1. single-silanol-terminated (101) surface of α-cristobalite SiO2 with a hydroxyl density of 4.9 nm⁻², etch step (*O)SiF3 + CH2F2(g) → *OCH2F + SiF4(g) (CH2F2 breaking the last Si-O back bond; once the site has reacted with 2 HF), periodic slab with a lateral area of 1.63 nm²: r2SCAN+rVV10 ZPE correction to the activation energy from the adsorbed state -0.06 eV, transition-state ZPVE relative to that of the separated reactants -0.03 eV, ZPE correction to the reactant adsorption energy 0.03 eV, ΔZPE of reaction (isolated reactants to isolated products) 0.01 eV